Calculated properties

compound	space group	theory	remark	formation energy referenced to the P-6 phases of Pt6GeSi2 and Pt6GeGa2 [meV per atom]
Pt6GeGaSi	P-6	PET-MAD-S 1.6 (machine-learned potential)	doubtful: the cell and its end members may not have kept one structure	-21.52